DFT (r2SCAN) gives BaTa4O11 (P6322) (remark: elastically unstable) a mass density of 8.00 g/cc. r2SCAN+rVV10 predicts that ZnF₆ (P1̄, #2) has a band-gap shift per unit pressure of -39.9 meV/GPa, a calculated bandgap volume deformation potential αV of 0.78 eV, a calculated volume deformation potential of the minimum direct band gap of 0.72 eV and a hydrostatic bulk modulus of 19.7 GPa. hybrid DFT (HSE06) gives Li8GeO6 (P63cm) a calculated band gap Eg of 5.50 eV. DFT (r2SCAN) predicts that the 119Sn Mössbauer spectrum of BaMg4Sn2 (P42/mnm) has an isomer shift (IS) at the Sn site relative to CaSnO₃ or SnO₂ of 1.94 mm/s, a quadrupole splitting ΔEQ of Sn of -0.99 mm/s, a zz component of the Sn electric-field-gradient tensor in its principal axis system of 11.5 ×10²¹ V/m² and a ηQ(Sn) of 0.49. DFT (r2SCAN) gives BaCaPd₂ (Amm2, #38) a reflectivity at 450 nm of 43 %, a reflectivity at 550 nm of 44 %, a reflectivity at 633 nm of 45 % and a reflectivity at 650 nm of 46 %. DFT (r2SCAN) gives Pd₂CuAl (I4/mmm, #139) (remark: metallic, and in good metals electrons carry most of the heat) a Pugh's ductility index (B/G) of 2.73, a longitudinal sound velocity of 5.33 km s⁻¹, a shear-wave speed cs of 2.65 km s⁻¹, a mean sound speed of 2.97 km s⁻¹, a Debye temperature (ΘD) of 371 K and an amorphous limit of the lattice thermal conductivity of 1.0 W m-1 K-1. r2SCAN+rVV10 predicts that NiCrSe₄ (P2/m, #10) has a 3d orbital population per Ni atom (occupied states) of 8.6, a nickel 3d band centre (filled states only, Fermi level at zero) of -2.57 eV, a 3d orbital population per Cr atom (occupied states) of 4.8, a chromium 3d band centre (filled states only, Fermi level at zero) of -2.01 eV, a 4p orbital population per Se atom (occupied states) of 4.4 and a selenium 4p band centre (filled states only, Fermi level at zero) of -3.06 eV. DFT (r2SCAN) gives Ba₃LaIn₄ (P4/mmm, #123) a 5s orbital population per In atom (occupied states) of 1.5, an indium 5s band centre (filled states only, Fermi level at zero) of -5.08 eV, a 5p orbital population per In atom (occupied states) of 2.5 and an indium 5p band centre (filled states only, Fermi level at zero) of -1.15 eV.